1. the aqueous cleavage of the Ge-Si bond of GeH2F-SiH3 (a cluster model of SiGe) by OH⁻, 3 further explicit waters, etchant at 1 mol/L, associative path: LC-ωPBE-D3(BJ)/SMD//B3LYP-D4 (remark: this method missed its lab check; ωB97M-V's barriers for Ge and SiGe are far above those from measured etch rates) overall free-energy barrier ΔG‡ (25 °C, largest climb from the reactants or any earlier minimum) 106.3 kJ/mol, log10 of the per-bond transition state theory rate in s⁻¹ at 25 °C in 1 M etchant -5.8
2. Si–O bond cleavage in SiF3-OSiH3 (SiO2 cluster model) by acetic acid in aqueous solution, explicit solvation by 3 further H2O, 1 mol dm⁻³ etchant, by an associative mechanism: LC-ωPBE-D3(BJ)/SMD//B3LYP-D4 (remark: this method missed its lab check) overall free-energy barrier ΔG‡ (25 °C, largest climb from the reactants or any earlier minimum) 53.9 kJ/mol, log10 of the per-bond transition state theory rate in s⁻¹ at 25 °C in 1 M etchant 3.4